Compound & System & Theory & Remark & ¹⁷O quadrupole coupling C_Q (eQV_zz/h) [MHz] \\
\hline
amorphous InGaZnO4 & O atom (bonded to 1 In, 1 Ga and 2 Zn; to 1 In and 2 Zn without the defect; 3.94 Å from the defect) at interstitial H (charge -1; as a hydroxyl; nearest metals Ga at 2.5 Å, Ga at 2.5 Å, Ga at 2.8 Å, Ga at 2.9 Å and In at 3.0 Å) & LAK on r²SCAN geometries & such values missed their lab check; a learned potential made the glass; metals trap two of the electrons, and in HSE06 such forms are almost never as stable as charge +1; includes a lasting rearrangement of the glass & -3.44 \\